Computed values

detailed balance with unit sticking on RPBE//rev-vdW-DF2 run on CH₂NH on the Si/Ti-terminated C54 TiSi₂(131) surface (a < b < c setting) (remark: the same calculation in rev-vdW-DF2 missed its lab check on binding energies) finished: log10 of the desorption rate constant in s⁻¹ (200 °C) = 3.2, log10 of the desorption rate constant in s⁻¹ (300 °C) = 5.7, log10 of the desorption rate constant in s⁻¹ (400 °C) = 7.5
detailed balance with unit sticking on rev-vdW-DF2 run on C₆H₆ on Mo(321) (remark: this method missed its lab check on binding energies) finished: log10 of the desorption rate constant in s⁻¹ (200 °C) = -9.8, log10 of the desorption rate constant in s⁻¹ (300 °C) = -5.1, log10 of the desorption rate constant in s⁻¹ (400 °C) = -1.9
detailed balance with unit sticking on optB88-vdW//rev-vdW-DF2 run on Ni(CH₂CHCH₂)₂ adsorbed on the Ni/Si-terminated NiSi(111) surface (remark: the same calculation in rev-vdW-DF2 missed its lab check on binding energies) finished: log10 of the desorption rate constant in s⁻¹ (200 °C) = -15.6, log10 of the desorption rate constant in s⁻¹ (300 °C) = -9.7, log10 of the desorption rate constant in s⁻¹ (400 °C) = -5.6
detailed balance with unit sticking on rev-vdW-DF2 run on Ru(C6H6)(tmm) adsorbed on Ru(0001), tmm: trimethylenemethane (remark: this method missed its lab check on binding energies) finished: log10 of the desorption rate constant in s⁻¹ (200 °C) = -1.8, log10 of the desorption rate constant in s⁻¹ (300 °C) = 1.4, log10 of the desorption rate constant in s⁻¹ (400 °C) = 3.5
detailed balance with unit sticking on rev-vdW-DF2 run on NH₃/t-MoSi₂(112) (Si-terminated) (remark: this method missed its lab check on binding energies) finished: log10 of the desorption rate constant in s⁻¹ (200 °C) = 6.5, log10 of the desorption rate constant in s⁻¹ (300 °C) = 8.0, log10 of the desorption rate constant in s⁻¹ (400 °C) = 9.0
detailed balance with unit sticking on optB88-vdW//rev-vdW-DF2 run on H₂O on Co(0001) (remark: the same calculation in rev-vdW-DF2 missed its lab check on binding energies) finished: log10 of the desorption rate constant in s⁻¹ (200 °C) = 10.7, log10 of the desorption rate constant in s⁻¹ (300 °C) = 11.3, log10 of the desorption rate constant in s⁻¹ (400 °C) = 11.7
detailed balance with unit sticking on r2SCAN+rVV10//rev-vdW-DF2 run on Hdmap adsorbed on Ni(111), Hdmap: 1-dimethylamino-2-propanol (remark: the same calculation in rev-vdW-DF2 missed its lab check on binding energies) finished: log10 of the desorption rate constant in s⁻¹ (200 °C) = 4.1, log10 of the desorption rate constant in s⁻¹ (300 °C) = 6.5, log10 of the desorption rate constant in s⁻¹ (400 °C) = 8.1
detailed balance with unit sticking on rev-vdW-DF2 run on CHD* on Rh(211), chd: 1,3-cyclohexadiene (remark: this method missed its lab check on binding energies) finished: log10 of the desorption rate constant in s⁻¹ (200 °C) = -13.0, log10 of the desorption rate constant in s⁻¹ (300 °C) = -7.7, log10 of the desorption rate constant in s⁻¹ (400 °C) = -3.9
detailed balance with unit sticking on r2SCAN+rVV10//rev-vdW-DF2 run on CH₃CH(CH₃)CH₃ adsorbed on the Al/Co-terminated CoAl(110) surface (remark: the same calculation in rev-vdW-DF2 missed its lab check on binding energies; the slab's lower magnetic state isn't used) finished: log10 of the desorption rate constant in s⁻¹ (200 °C) = 10.1, log10 of the desorption rate constant in s⁻¹ (300 °C) = 11.0, log10 of the desorption rate constant in s⁻¹ (400 °C) = 11.6
detailed balance with unit sticking on rev-vdW-DF2 run on CH₃NCH₂ on Al-terminated γ-TiAl(110) (remark: this method missed its lab check on binding energies) finished: log10 of the desorption rate constant in s⁻¹ (200 °C) = 2.1, log10 of the desorption rate constant in s⁻¹ (300 °C) = 4.9, log10 of the desorption rate constant in s⁻¹ (400 °C) = 6.8
detailed balance with unit sticking on optB88-vdW//rev-vdW-DF2 run on Al(N(CH3)2)F2 adsorbed on Al-terminated RuAl(100) (remark: the same calculation in rev-vdW-DF2 missed its lab check on binding energies) finished: log10 of the desorption rate constant in s⁻¹ (200 °C) = -12.9, log10 of the desorption rate constant in s⁻¹ (300 °C) = -7.5, log10 of the desorption rate constant in s⁻¹ (400 °C) = -3.6